Simulation summary

r2SCAN+U run on quadruple perovskite Fe4Cu3TbO12, at T = 300 K finished: lattice thermal conductivity κL for 100 nm grains = 3.0 W/m-K, specific-heat-weighted anharmonic phonon linewidth in percent of frequency = 2.6
r2SCAN meta-GGA run on strontianite (SrCO3) in #62, at T = 600 K finished: lattice thermal conductivity κL for 100 nm grains = 1.8 W/m-K, specific-heat-weighted anharmonic phonon linewidth in percent of frequency = 3.9